[r2SCAN + one-dimensional multiphonon theory with HSE06 coupling] m-hafnium dioxide, H–vacancy complex (H_i–V_Hf), net magnetization 1 μB (q = -2), 0 μB (q = -3) (remark: one charge is never the lowest (negative U); the host also self-traps holes; from an extrapolated curve; near or past the s-wave limit, so it only shows fast capture; depends on where the coupling is taken; such values missed their lab check badly, and real capture can be far faster): σp(T = 300 K) for direct multiphonon capture of a hole at a defect of charge -3 = 1.3e-12 cm²
[HISS + one-dimensional multiphonon theory with HSE06 coupling] α-Al2O3 (R-3c), C on Al's site next to a vacancy of O, net spin 0 μB at charge +3 and 1 μB at charge +2, in a metastable form at charge +3 (remark: one charge is never the lowest (negative U); from an extrapolated curve; other routes probably dominate; such values missed their lab check badly, and real capture can be far faster): electron-capture cross section of the +3 charge state at room temperature, direct multiphonon process = 1.2e-22 cm²
[HISS + one-dimensional multiphonon theory with HSE06 coupling] gallium(III) arsenide (GaAs), vacancy–Sn complex (V_As–Sn_Ga), net magnetization 0 μB (q = +2), 1 μB (q = +1) (remark: one charge is never the lowest (negative U); the carrier changes its orbital on the way; such values missed their lab check badly, and real capture can be far faster): σp(T = 300 K) for direct multiphonon capture of a hole at a defect of charge +1 = 3.2e-22 cm²
[DD-r2SCAN + one-dimensional multiphonon theory with HSE06 coupling] α-quartz SiO2 (P3221), Zr on Si's site next to interstitial H, net spin 1 μB at charge 0 and 0 μB at charge -1, in a metastable form at charge 0 (remark: one charge is never the lowest (negative U); one vibration describes it poorly; depends on where the coupling is taken; such values missed their lab check badly, and real capture can be far faster): electron-capture cross section of the 0 charge state at room temperature, direct multiphonon process = 1e-17 cm²
[r2SCAN + one-dimensional multiphonon theory with HSE06 coupling] HZO (HfZrO4) (Pc, #7), vacancy–vacancy complex (V_O–V_O), first O site with 2 Hf and 2 Zr neighbours (average 2.19 Å), second O site with 2 Hf and 2 Zr neighbours (average 2.19 Å), total moment 0 μB in the 0 charge state and 1 μB in the -1 state, 0 state in a metastable structure (remark: one charge is never the lowest (negative U); from an extrapolated curve; such values missed their lab check badly, and real capture can be far faster): electron-capture cross section of the 0 charge state at room temperature, direct multiphonon process = 2.4e-15 cm²
[DD-r2SCAN + one-dimensional multiphonon theory with HSE06 coupling] cadmium telluride (CdTe), Ni substituting for Cd (Ni_Cd), net magnetization 2 μB (q = 0), 1 μB (q = -1) (remark: other routes probably dominate; depends on where the coupling is taken; such values missed their lab check badly, and real capture can be far faster): electron-capture cross section of the 0 charge state at room temperature, direct multiphonon process = 7e-23 cm²
[r2SCAN + one-dimensional multiphonon theory with HSE06 coupling] silicon (Si), Sn–In complex (Sn_Si–In_Si), net magnetization 1 μB (q = 0), 0 μB (q = -1) (remark: the pair isn't bound at some charges; from an extrapolated curve; other routes probably dominate; such values missed their lab check badly, and real capture can be far faster): electron-capture cross section of the 0 charge state at room temperature, direct multiphonon process = 2.8e-20 cm², σp(T = 300 K) for direct multiphonon capture of a hole at a defect of charge -1 = 8.8e-15 cm²
[HISS + one-dimensional multiphonon theory with HSE06 coupling] antiferrodistortive strontium titanium oxide, Mn substituting for Ti (Mn_Ti), net magnetization 4 μB (q = -1), 5 μB (q = -2) (remark: the carrier changes its orbital on the way; depends on the cell's size; may include a distortion of the host itself; such values missed their lab check badly, and real capture can be far faster): electron-capture cross section of the -1 charge state at room temperature, direct multiphonon process = 1.2e-16 cm²
[DD-r2SCAN + one-dimensional multiphonon theory with HSE06 coupling] bixbyite In2O3 (Ia-3), Re on In's site, on the In site with 6 O neighbours at a mean 2.18 Å, net spin 2 μB at charge +2 and 3 μB at charge +1, in a metastable form at charge +2 (remark: from an extrapolated curve; other routes probably dominate; such values missed their lab check badly, and real capture can be far faster): electron-capture cross section of the +2 charge state at room temperature, direct multiphonon process = 4.8e-17 cm²
[HISS + one-dimensional multiphonon theory with HSE06 coupling] aluminum nitride (AlN), vacancy–Ga complex (V_N–Ga_Al), spin magnetic moments of 0 and 1 μB in charge states -1 and -2, respectively, metastable in charge state -1 (remark: a lower electronic state was found; the carrier changes its orbital on the way; from an extrapolated curve; other routes probably dominate; such values missed their lab check badly, and real capture can be far faster): electron-capture cross section of the -1 charge state at room temperature, direct multiphonon process = 2.6e-19 cm²
[DD-r2SCAN + one-dimensional multiphonon theory with HSE06 coupling] indium(III) phosphide (InP), Sb substituting for In (Sb_In), net magnetization 0 μB (q = +2), 1 μB (q = +1) (remark: from an extrapolated curve; such values missed their lab check badly, and real capture can be far faster): electron-capture cross section of the +2 charge state at room temperature, direct multiphonon process = 3e-14 cm²
[r2SCAN + one-dimensional multiphonon theory with HSE06 coupling] β-gallia, Re substituting for Ga (Re_Ga), 6-fold O-coordinated Ga site, mean distance 2.00 Å, total magnetic moment 1 μB for q = +3 and 2 μB for q = +2 (remark: from an extrapolated curve; other routes probably dominate; such values missed their lab check badly, and real capture can be far faster): electron-capture cross section of the +3 charge state at room temperature, direct multiphonon process = 5.2e-23 cm²
[r2SCAN + one-dimensional multiphonon theory with HSE06 coupling] zinc-blende GaP (F-43m), Rh on Ga's site, net spin 2 μB at charge 0 and 3 μB at charge -1, in a metastable form at charge 0 (remark: from an extrapolated curve; other routes probably dominate; such values missed their lab check badly, and real capture can be far faster): σp(T = 300 K) for direct multiphonon capture of a hole at a defect of charge -1 = 2.8e-21 cm²
[r2SCAN + one-dimensional multiphonon theory with HSE06 coupling] wurtzite GaN (P63mc), Zn on Ga's site next to a vacancy of Ga, net spin 2 μB at charge -2 and 1 μB at charge -3, in a metastable form at charge -3 (remark: the pair isn't bound at some charges; from an extrapolated curve; such values missed their lab check badly, and real capture can be far faster): electron-capture cross section of the -2 charge state at room temperature, direct multiphonon process = 1.8e-20 cm²
[HISS + one-dimensional multiphonon theory with HSE06 coupling] IGZO (InGaZnO4) (P2/m, #10), Sn–N complex (Sn_Ga–N_O), ordered cation arrangement, O site bonded to 2 Ga and 2 Zn at 2.03 Å on average, net magnetization 1 μB (q = +3), 0 μB (q = +2) (remark: one charge is never the lowest (negative U); the pair isn't bound at some charges; other routes probably dominate; such values missed their lab check badly, and real capture can be far faster): electron-capture cross section of the +3 charge state at room temperature, direct multiphonon process = 2.2e-17 cm²
[r2SCAN + one-dimensional multiphonon theory with HSE06 coupling] zinc-blende SiGe, H–C complex (H_i–C_Si), ordered alloy, total magnetic moment 1 μB for q = 0 and 0 μB for q = -1, metastable configuration for q = -1 (remark: the same atoms are lower as another defect; such values missed their lab check badly, and real capture can be far faster): electron-capture cross section of the 0 charge state at room temperature, direct multiphonon process = 3e-14 cm²